DFT results

compound, symmetry, case, functional, remark, result
Fe4LaLu, "F-43m, cubic", -, PBEsol, -, density of states within about 0.2 eV of the Fermi energy 1.036 states/eV per atom; spin polarisation near the Fermi level -39.30 %; largest atomic spin magnetic moment 2.044 Bohr magnetons
In7P5As2, R3m, -1.2% uniaxial strain along [0001], PBEsol, -, energy difference ΔE with respect to the unstrained lattice 1.212 meV/atom; tension-positive uniaxial stress -1.216 GPa
NbW3, Fm-3m, -, SevenNet-l3i5 (machine-learned potential), -, average volume per atom 16.7 Å3/atom
Ge5Si, "P-3m1, trigonal", -1% biaxial strain in the (0001) plane, GFN1-xTB (tight binding), -, energy difference ΔE with respect to the unstrained lattice 2.247 meV/atom; ⟨σ_∥⟩ (tension positive) -1.464 GPa
TaOsAgZn, P4mm, at 8 GPa, PBE, -, density of states within about 0.2 eV of the Fermi energy 0.492 states/eV per atom; mean Fermi velocity ⟨v_F⟩ 4.099 10⁵ m/s
CuAgCl2, "P3m1, trigonal", -, PBE, -, CBM effective mass 0.21 m₀
ordered CrW0.5Mo0.5S4, "P3m1, trigonal", -, PBE+D3(BJ), doubtful, "calculated direct gap E_g,dir 0.576 eV"
Pt2GeSi, Pmc21, -, r²SCAN, -, density of states within about 0.2 eV of the Fermi energy 0.214 states/eV per atom